Simulation summary

compound & space group & case & method & remark & result & lab value \\
\hline
Rb2ReBr6 & Fm-3m & - & HSE & not the ground state & a-axis length 10.74 angstrom; density 4.489 g/cm^3; mean nearest-neighbour distance 2.801 angstrom; shortest nearest-neighbor distance 2.515 angstrom & a = 10.49 Å (K2PtCl6 type, X-ray powder diffraction) \\
MgZnO2 & Cmmm & Cl substituting for O (site 3 of 4), 1 in 12 & r²SCAN & - & a-axis length 4.379 angstrom; unit-cell parameter b 13.07 angstrom; c 4.328 angstrom; average distance from the impurity site to the 6 nearest atoms 2.392 angstrom; change in average atomic volume 8.478 % & - \\
RhPdBi4 & P4/mmm & - & r²SCAN & - & a-axis length 4.763 angstrom; c 6.763 angstrom; density 11.31 g/cm^3; mean nearest-neighbour distance 2.905 angstrom; shortest nearest-neighbor distance 2.897 angstrom & - \\
K2CdN12 & C2/m & - & GGA-PBEsol & - & a-axis length 15.15 angstrom; unit-cell parameter b 3.757 angstrom; c 8.947 angstrom & - \\
Mg3Pd & - & thin film exposing the (11-20) face, ca. 12 Å thick & GGA-PBEsol & - & a-axis length 7.993 angstrom; unit-cell parameter b 8.327 angstrom; mean nearest-neighbour distance 2.655 angstrom; z_max − z_min of the atomic positions 9.484 angstrom & - \\
Y4SnBi2 & I-42d & - & r²SCAN & - & a-axis length 9.322 angstrom; c 9.408 angstrom & - \\
Nb2CoSi2 & C2/m & Al substituting for Co, 1 in 6 & r²SCAN & - & a-axis length 9.702 angstrom; unit-cell parameter b 3.674 angstrom; c 9.105 angstrom; average distance from the impurity site to the 4 nearest atoms 2.396 angstrom; change in average atomic volume 1.244 % & - \\
CdZn2Se3 & P3m1 & - & r²SCAN & - & a-axis length 4.103 angstrom; c 10.16 angstrom; density 5.380 g/cm^3; mean nearest-neighbour distance 2.480 angstrom; shortest nearest-neighbor distance 2.440 angstrom & - \\
two-layer pseudowollastonite (CaSiO3) & - & zirconium-on-calcium substitution (site 2 of 2), on 1 of 6 sublattice sites & HSE & - & a-axis length 11.79 angstrom; unit-cell parameter b 6.810 angstrom; c 10.56 angstrom; average distance from the impurity site to the 8 nearest atoms 2.496 angstrom; change in average atomic volume -1.032 % & - \\
Ba3MoO6 & P2_1/c & - & HSE & - & a-axis length 6.109 angstrom; unit-cell parameter b 6.282 angstrom; c 10.59 angstrom & - \\
Cu2Sn & P4/nmm & cadmium-on-tin substitution, on 1 of 8 sublattice sites & r²SCAN & - & a-axis length 3.869 angstrom; c 6.257 angstrom; average distance from the impurity site to the 9 nearest atoms 2.761 angstrom; change in average atomic volume -0.521 % & - \\
ordered LaGa0.5Al3.5 & P4mm & - & r²SCAN & - & a-axis length 4.332 angstrom; c 11.15 angstrom & - \\